We ran r2SCAN meta-GGA on K3PS4 (space group Pnma) and found that its net magnetic moment μ is 0.00 μ_B/atom. When N₃Sc₂Ta (010) (space group No. 62) is calculated with r2SCAN+rVV10, the surface energy per unit area is 1.68 J m-2.